First-principles data

Formula, Symmetry, System, Theory, Average outward breathing displacement of the defect's nearest neighbours [Å], Maximum host-atom displacement [Å]
Ti8C3N2, C2/m, "neutral C vacancy (site 1 of 2), 26-atom cell", r2SCAN, 0.052, 0.078
CsK3Au2Sb2, Pm, "neutral K vacancy (site 2 of 3), 32-atom cell", r2SCAN, -0.033, 0.629
MnRuNiGa, "F-43m, #216", "neutral antisite Mn on the Ga sublattice, cell size N_atoms = 32", r2SCAN, 0.000, 0.010
BaPd3Ge, "Imma, #74", "neutral Pd vacancy (site 2 of 2), cell size N_atoms = 30", r2SCAN, 0.015, 0.143
Sr3MgCu3, "P2_1/m, #11", "neutral Sr vacancy (6-fold site), cell size N_atoms = 28", r2SCAN, -0.059, 0.716
Hf4Ru7Ge6, Im-3m, "neutral Ru-on-Hf antisite, 34-atom cell", r2SCAN, -0.058, 0.081
Y5Sc3Sb8, "R-3m, #166", "neutral Sb vacancy (next to 2 Sc and 4 Y), cell size N_atoms = 32", r2SCAN, 0.029, 0.110
CoCuAl2, Fm-3m, "neutral Co vacancy, 32-atom cell", r2SCAN, 0.009, 0.022
MgNiSi, "P4/nmm, #129", "neutral antisite Ni on the Mg sublattice, cell size N_atoms = 48", r2SCAN, -0.096, 0.270
AgTl2AsSe4, "P1, #1", "neutral antisite As on the Se sublattice (site 3 of 4), cell size N_atoms = 32", PBEsol, -0.044, 0.943
Zr4SnPN2, "P-6m2, #187", "neutral Sn vacancy, cell size N_atoms = 32", r2SCAN, -0.012, 0.064
MgLaCu2Ga2, C2/m, "neutral La vacancy, 24-atom cell", r2SCAN, 0.019, 0.137
CsSc3Cu2Te6, "C2/m, #12", "neutral Sc vacancy (6-fold site), cell size N_atoms = 36", r2SCAN, 0.013, 0.083
Co2PdNi, "P-6m2, #187", "neutral Ni vacancy, cell size N_atoms = 36", r2SCAN, -0.016, 0.037
Ga5AlNP5, "Pm, #6", "neutral P vacancy (site 5 of 5), cell size N_atoms = 24", r2SCAN, -0.123, 0.519
YCu2Bi2Te2O4, "I4/mmm, #139", "neutral Bi vacancy, cell size N_atoms = 33", r²SCAN+D3(BJ), 0.114, 0.197